Crystal	Space group	Method	K_0 [GPa]
Sn3SiO8	C2/m	SevenNet-l3i5+D3(BJ) (machine-learned potential)	196
GaB3Sb4	P-43m	DFT (PBEsol)	87
W2Mo5	C2/m	PET-OMAD-S (machine-learned potential)	270
Na3LiB4O8	P1	SevenNet-l3i5 (machine-learned potential)	42